## Ca3Pd2Ga7 [R-3m]
r²SCAN results
absorptive part of the interband relative permittivity at 3 eV: 10
absorptive part of the interband relative permittivity at 5 eV: 6.2

## Co2WAl [P4/mmm]
r²SCAN results
absorptive part of the interband relative permittivity at 0.5 eV: 25
absorptive part of the interband relative permittivity at 0.75 eV: 24
absorptive part of the interband relative permittivity at 1 eV: 35
absorptive part of the interband relative permittivity at 1.25 eV: 31
absorptive part of the interband relative permittivity at 1.5 eV: 29
absorptive part of the interband relative permittivity at 2 eV: 23

## MgPd6Sb2 [P-62m]
r²SCAN results
absorptive part of the interband relative permittivity at 0.5 eV: 45
absorptive part of the interband relative permittivity at 0.75 eV: 49
absorptive part of the interband relative permittivity at 1 eV: 31
absorptive part of the interband relative permittivity at 1.25 eV: 33
absorptive part of the interband relative permittivity at 1.5 eV: 34
absorptive part of the interband relative permittivity at 2 eV: 17

## La5Ag5Zn2 [C2/m]
r²SCAN results
absorptive part of the interband relative permittivity at 3 eV: 6.0
absorptive part of the interband relative permittivity at 5 eV: 4.9